Computed values

GGA-PBEsol run on CaAg6Sn2 intermetallic (#123), at the lattice parameters of SrAg6Sn2 finished: D(E) averaged from about 0.2 eV below to about 0.2 eV above EF = 0.309 states/eV per atom
r²SCAN run on manganese cobalt lead silicide (Mn4Co2PbSi) (#115) finished: D(E) averaged from about 0.2 eV below to about 0.2 eV above EF = 0.795 states/eV per atom, spin polarisation near the Fermi level = -44.39 %, largest local spin magnetic moment μ_spin = 3.315 Bohr magnetons
r²SCAN+SOC run on VCo intermetallic (#221), +1.5% uniaxial deformation along [111] finished: D(E) averaged from about 0.2 eV below to about 0.2 eV above EF = 0.533 states/eV per atom, largest local spin magnetic moment μ_spin = 1.479 Bohr magnetons, magnitude of the largest atomic orbital magnetic moment = 0.039 Bohr magnetons
BEEF-vdW run on Pt2TaS4Te2 (#12), +3% isotropic strain within the (001) plane finished: D(E) averaged from about 0.2 eV below to about 0.2 eV above EF = 0.555 states/eV per atom
r²SCAN run on YRuPO (P4/nmm), +1% biaxial strain in the (001) plane finished: D(E) averaged from about 0.2 eV below to about 0.2 eV above EF = 0.289 states/eV per atom, strain energy = 2.854 meV/atom, ⟨σ∥⟩ (tension positive) = 2.759 GPa
N12 run on ordered CaPd2As1.5Sb0.5 (#115) finished: D(E) averaged from about 0.2 eV below to about 0.2 eV above EF = 0.487 states/eV per atom
r²SCAN run on scandium hydride (ScH3) (#167), pressure: 10 GPa finished: D(E) averaged from about 0.2 eV below to about 0.2 eV above EF = 0.042 states/eV per atom
HSE run on Nb (Pm-3n) finished: D(E) averaged from about 0.2 eV below to about 0.2 eV above EF = 0.740 states/eV per atom
r²SCAN run on CrPt5 intermetallic (#123) finished: D(E) averaged from about 0.2 eV below to about 0.2 eV above EF = 1.173 states/eV per atom, spin polarisation near the Fermi level = 39.76 %, largest local spin magnetic moment μ_spin = 3.007 Bohr magnetons
AM05 run on YTiPt2 (P4/mmm), on the lattice of YHfPt2 finished: D(E) averaged from about 0.2 eV below to about 0.2 eV above EF = 0.845 states/eV per atom, avg. Fermi velocity vF = 3.626 10⁵ m/s
r²SCAN run on calcium copper oxide (Ca2CuO3) (#71), pressure: 10 GPa finished: D(E) averaged from about 0.2 eV below to about 0.2 eV above EF = 0.110 states/eV per atom
r²SCAN+rVV10 run on Ta2NbMo3 intermetallic (#166) finished: D(E) averaged from about 0.2 eV below to about 0.2 eV above EF = 0.636 states/eV per atom
PBEsol+SOC run on TiCo3Al2 intermetallic (#123) finished: D(E) averaged from about 0.2 eV below to about 0.2 eV above EF = 0.597 states/eV per atom, largest local spin magnetic moment μ_spin = 0.367 Bohr magnetons, magnitude of the largest atomic orbital magnetic moment = 0.018 Bohr magnetons
GGA-PBEsol run on Pt4CoAl5 intermetallic (#123), strained +1.5% in shear between [001] and [100] finished: D(E) averaged from about 0.2 eV below to about 0.2 eV above EF = 0.381 states/eV per atom, spin polarisation near the Fermi level = 1.79 %, largest local spin magnetic moment μ_spin = 0.688 Bohr magnetons, strain energy = 0.934 meV/atom, tangential stress = 1.446 GPa
r²SCAN run on CuSr2O2Cl2 (#139) finished: D(E) averaged from about 0.2 eV below to about 0.2 eV above EF = 0.119 states/eV per atom
r²SCAN run on Y3ScIn4 (Im-3m), on the lattice of Y3ScAl4 finished: D(E) averaged from about 0.2 eV below to about 0.2 eV above EF = 0.359 states/eV per atom
GGA-PBEsol run on HfPdNi2Si4 (Pm), +2.4% uniaxial strain along [001] finished: D(E) averaged from about 0.2 eV below to about 0.2 eV above EF = 0.435 states/eV per atom, strain energy = 0.639 meV/atom, longitudinal stress in uniaxial tension (+) or compression (−) = 0.069 GPa
LDA run on Ba2ZnMg (Imm2), on the lattice of Ba2ZnAl (remark: doubtful) finished: D(E) averaged from about 0.2 eV below to about 0.2 eV above EF = 0.904 states/eV per atom
r²SCAN run on In2Ga3As2Bi3 (#44), +1.5% biaxial strain in (001), no Poisson relaxation finished: D(E) averaged from about 0.2 eV below to about 0.2 eV above EF = 0.070 states/eV per atom, strain energy = 4.235 meV/atom, ⟨σ∥⟩ (tension positive) = 1.496 GPa
LDA run on WTa2S2Te4 (P3m1) finished: D(E) averaged from about 0.2 eV below to about 0.2 eV above EF = 0.948 states/eV per atom
r²SCAN+SOC run on Nb8Pd intermetallic (#69) finished: D(E) averaged from about 0.2 eV below to about 0.2 eV above EF = 0.922 states/eV per atom
optPBE-vdW run on La2CoRu2Ni intermetallic (#12), at the lattice parameters of La2IrRu2Ni finished: D(E) averaged from about 0.2 eV below to about 0.2 eV above EF = 0.923 states/eV per atom, spin polarisation near the Fermi level = -18.45 %, largest local spin magnetic moment μ_spin = 0.976 Bohr magnetons
r²SCAN run on lanthanum ruthenium silicide (LaRu2Si) (#63) finished: D(E) averaged from about 0.2 eV below to about 0.2 eV above EF = 0.563 states/eV per atom
vdW-DF-cx run on U2NiZnSn2 intermetallic (#187), +3% biaxial strain in (0001), no Poisson relaxation finished: D(E) averaged from about 0.2 eV below to about 0.2 eV above EF = 1.457 states/eV per atom, spin polarisation near the Fermi level = 35.81 %, largest local spin magnetic moment μ_spin = 2.417 Bohr magnetons
WC+SOC run on InMoIr2 (P4/mmm), on the lattice of MgMoIr2 finished: D(E) averaged from about 0.2 eV below to about 0.2 eV above EF = 0.458 states/eV per atom, avg. Fermi velocity vF = 6.041 10⁵ m/s
HSE run on strontium platinum aluminum germanide (SrPt2AlGe) (#129) finished: D(E) averaged from about 0.2 eV below to about 0.2 eV above EF = 0.476 states/eV per atom
GGA-PBEsol run on ErZrBi intermetallic (#129), pressure: 1.5 GPa (remark: doubtful: the cells may be in different spin or electronic states, so their differences needn't come from the stated change) finished: D(E) averaged from about 0.2 eV below to about 0.2 eV above EF = 3.311 states/eV per atom, spin polarisation near the Fermi level = -80.84 %, largest local spin magnetic moment μ_spin = 2.415 Bohr magnetons
GGA-PBEsol run on ordered Sn0.5Ge0.5 (#12), -2.4% isotropic strain within the (010) plane finished: D(E) averaged from about 0.2 eV below to about 0.2 eV above EF = 0.406 states/eV per atom, strain energy = 13.79 meV/atom, ⟨σ∥⟩ (tension positive) = -4.432 GPa
OFR2 run on 4H-Ag (#194), -2% uniaxial deformation along [11-20] finished: D(E) averaged from about 0.2 eV below to about 0.2 eV above EF = 0.269 states/eV per atom, avg. Fermi velocity vF = 13.85 10⁵ m/s, strain energy = 2.209 meV/atom, longitudinal stress in uniaxial tension (+) or compression (−) = -2.611 GPa
WC run on B2 FeCo, +4.5% isotropic strain within the (110) plane finished: D(E) averaged from about 0.2 eV below to about 0.2 eV above EF = 0.771 states/eV per atom, avg. Fermi velocity vF = 3.763 10⁵ m/s, spin polarisation near the Fermi level = -60.50 %, largest local spin magnetic moment μ_spin = 2.791 Bohr magnetons [experiment: unstrained Fe0.5Co0.5 (B2, Pm-3m): ordered moment 3 μB (for Fe, ordered alloy, approximate value, polarised neutron diffraction)]
r²SCAN+rVV10 run on Ni4AgCu intermetallic (#38) finished: D(E) averaged from about 0.2 eV below to about 0.2 eV above EF = 1.048 states/eV per atom, spin polarisation near the Fermi level = -70.22 %, largest local spin magnetic moment μ_spin = 0.682 Bohr magnetons
GGA-PBEsol run on MnAlPb intermetallic (#129), at the lattice parameters of MnAlGe finished: D(E) averaged from about 0.2 eV below to about 0.2 eV above EF = 0.565 states/eV per atom, spin polarisation near the Fermi level = -65.28 %, largest local spin magnetic moment μ_spin = 1.646 Bohr magnetons, orbital moment of the most magnetic element = 0.023 Bohr magnetons